crystal  space group  system  functional  lowest plasma energy ħω_p over all polarisations [eV]  ratio of the second-largest to the largest principal plasma energy  energy width ΔE of the transparent range above the lowest plasmon resonance [eV]  optical reflectance for 633 nm light [%]  negative of the ratio of the real to the imaginary part of the permittivity at 633 nm  CIELAB L*
Nb<sub>2</sub>KO<sub>5</sub>  I-4m2  wavelength: 633, thickness: 10  DFT-PBEsol  0.18  1  1.18  11  0.00  43